Computed values

According to HSE, MoRu₄Nb₃ (space group P4/mmm) (remark: doubtful: it includes the strain energy of another functional's geometry) has a formation energy of -0.15 eV/atom.

According to HSE, h-boron nitride (+3.6% [11̄00] uniaxial strain) has a calculated band gap of 5.24 eV. In the lab, unstrained BN (h-BN, P63/mmc) shows a band gap of 5.9 eV (approximate).

According to GGA-PBEsol, ScCsO₂ (space group R3̄m) (remark: without LO-TO splitting) has a highest zone-center phonon of 495 cm-1.

According to MACE-MPA-0+D3(BJ) (machine-learned potential), Cs2Cu2SSe (space group Amm2) has a shear modulus (Hill average) of 7.25 GPa, a Young's modulus (Hill average) of 19.30 GPa, a Poisson's ratio (Hill average) of 0.330, a longitudinal speed of sound in a polycrystal of 2.637 km/s, a transverse speed of sound in a polycrystal of 1.327 km/s and an elastic Debye temperature of 136.9 K.

According to GGA-PBEsol, ordered K₀.₅NaRb₀.₅AgBi (space group Pm) has a hole mass (harmonic mean over directions) of 0.573 m_e, a shear modulus (Hill average) of 7.04 GPa, a Young's modulus (Hill average) of 18.84 GPa, a highest zone-centre vibration of the computed cell of 174.0 cm⁻¹, a Poisson's ratio (Hill average) of 0.338 and a longitudinal speed of sound in a polycrystal of 2.351 km/s.

At the HISS level, OsO2 (space group P42/mnm) (+3.6% shear strain between [110] and [001]) shows a density of states within about 0.2 eV of the Fermi level of 0.119 states/eV per atom.

At the PET-OMat-S (machine-learned potential) level, ordered Mg₀.₅Zn₀.₅S (space group P3m1) shows a volume of 21.7 Å³/atom.

At the HSE level, BiCu₂Ag (space group Pmmn) (lattice fixed to that of InCu₂Bi) shows a calculated band gap of 0.00 eV.

According to revTPSS, Al₄Ru₅Ta (space group P4/mmm) has a density of states within about 0.2 eV of the Fermi level of 0.594 states/eV per atom.

According to vdW-DF-cx, Al₅Pt (space group P3̄m1) has a density of states within about 0.2 eV of the Fermi level of 0.395 states/eV per atom.

According to r²SCAN, AuRb₂I (space group R3̄m) has a volume of 46.5 Å³/atom.

At the GGA-PBEsol level, Heusler ScPd2In (space group Fm-3m) shows a volume of 17.0 Å³/atom.

At the PET-OMat-S (machine-learned potential) level, In₄ZnSb₄S (space group R3m) shows a lowest optical phonon at the zone centre (negative if imaginary) of -35.11 cm⁻¹.

At the GGA-PBEsol level, CdSbO₂Cl (space group P2₁/m) shows a lowest optical phonon at the zone centre (negative if imaginary) of 68.55 cm⁻¹, a mean electronic relative permittivity of 4.835 and a long-wavelength refractive index (mean over directions) of 2.199.

According to SCAN+rVV10, NaGeAs (space group P3m1) has a hole mass (harmonic mean over directions) of 0.386 m_e.

At the r²SCAN level, Cu₂BaGeS₄ (space group P3₁21) (at p = 3 GPa) shows a static dielectric constant of 9.9.